[TPSSh] CsRb3Cu2As2 (Pm): theoretical largest energy gap near the Fermi level = 1.544 eV, theoretical energy gap between occupied and unoccupied states = 1.544 eV
[HSE06 hybrid DFT] trigonal ScAgSe2 (P-3m1), Cd on the Ag site (Cd_{Ag}), 1 out of 9: theoretical largest energy gap near the Fermi level = 1.360 eV, theoretical energy gap between occupied and unoccupied states = 0.000 eV